Task: estimate the r2SCAN+rVV10 result for half-Heusler BiPtY.
Answer: modulus of rigidity (G) 48 GPa and modulus of elasticity in tension 124 GPa

Q: What does r2SCAN give for double perovskite TiZnGd2O6?
A: The modulus of rigidity (G) is 77 GPa and the modulus of elasticity in tension is 202 GPa.

Q: What does r2SCAN+rVV10 give for monoclinic Sb3Se4 (No. 12)?
A: The modulus of rigidity (G) is 13 GPa and the modulus of elasticity in tension is 34 GPa.

Task: estimate the r2SCAN result for tetragonal Ga8CoLu2 (No. 123).
Answer: modulus of rigidity (G) 55 GPa and modulus of elasticity in tension 137 GPa

Q: What does r2SCAN+rVV10 give for hexagonal GaTe?
A: The modulus of rigidity (G) is 17 GPa and the modulus of elasticity in tension is 42 GPa.

Task: estimate the PBEsol result for tetragonal BiAu4Mg5 (No. 123).
Answer: modulus of rigidity (G) 19 GPa and modulus of elasticity in tension 52 GPa

Q: What does r2SCAN+rVV10 give for K2Sb3Te6 (C2/m)?
A: The modulus of rigidity (G) is 13 GPa and the modulus of elasticity in tension is 32 GPa.

Task: estimate the r2SCAN result for LaCo2B2 (I4/mmm).
Answer: modulus of rigidity (G) 88 GPa and modulus of elasticity in tension 219 GPa

Task: estimate the r2SCAN+rVV10 result for Pd7Au5 (C2/m).
Answer: modulus of rigidity (G) 40 GPa and modulus of elasticity in tension 113 GPa

Task: estimate the r2SCAN result for tetragonal Ga3Ag7Li2 (No. 139).
Answer: modulus of rigidity (G) 24 GPa and modulus of elasticity in tension 67 GPa

Q: What does r2SCAN+rVV10 give for cubic Al2ZnS4 (No. 227)?
A: The modulus of rigidity (G) is 51 GPa and the modulus of elasticity in tension is 130 GPa.

Task: estimate the r2SCAN result for HfS2 (P-3m1).
Answer: modulus of rigidity (G) 20 GPa and modulus of elasticity in tension 49 GPa

Task: estimate the r2SCAN result for hexagonal Sc2NaS3 (No. 194).
Answer: modulus of rigidity (G) 39 GPa and modulus of elasticity in tension 98 GPa

Task: estimate the r2SCAN result for cubic AuSb (No. 225).
Answer: modulus of rigidity (G) 24 GPa and modulus of elasticity in tension 65 GPa

Q: What does r2SCAN give for HoFeC2 (Amm2)?
A: The modulus of rigidity (G) is 97 GPa and the modulus of elasticity in tension is 242 GPa.

Q: What does r2SCAN give for pyrite-type SnO2?
A: The modulus of rigidity (G) is 117 GPa and the modulus of elasticity in tension is 301 GPa.
In experiments on SnO2 (P42/mnm), the shear modulus is 101.7 GPa and the Young's modulus is 263 GPa (298 K).